Calculated properties

HfSc5Ru8In2 [P2/m] by r2SCAN+SOC (remark: doubtful: it includes the strain energy of another functional's geometry) -> energy of mixing from Hf3Ru4In and Sc3Ru4In in the R-3m structure -12.35 meV/atom